infinite-layer CaCuO2, cadmium dopant on a copper site (Cd_{Cu}), 25% Cd by DFT-r2SCAN → DOS within ~0.4 eV of EF 0.141 states/eV per atom
tetragonal Y3Ag2In (P4/mmm), (110) face, 7.6 Å film by HSE03 → computed band gap Eg 0.00 eV
tetragonal Tl2MnSnTe4 (I-42m), (100) face, 12.6 Å film by optB88-vdW (remark: not the ground state) → EA 4.70 eV
Y3Au7Ga4 (P-1), neutral Au vacancy (next to 6 Au, 2 Ga and 4 Y), 28-atom cell by DFT-HSE06 (remark: doubtful: a label or description may not fit the structure that was computed) → DOS within ~0.4 eV of EF 0.378 states/eV per atom
monoclinic NiCuS4 (C2/c), 2D slab, 2 layers by HISS → vacuum work function 5.85 eV
cubic Pd5O8 (F-43m) by WC (remark: doubtful: it includes the strain energy of another functional's geometry) → enthalpy of formation -0.30 eV per atom
Mn2Ag2AlS6 (C2/m), (110) surface, 9.7 Å film by PBEsol+DMFT → largest long-lived d-shell local moment in the paramagnetic state 3.631 μ_B, largest instantaneous d-shell moment m_inst 3.787 μ_B
rhombohedral Na5H4F (R-3m), neutral interstitial lithium atom (Li_{i}), 40-atom cell by DFT-r2SCAN → largest displacement magnitude among host-lattice atoms 0.523 angstrom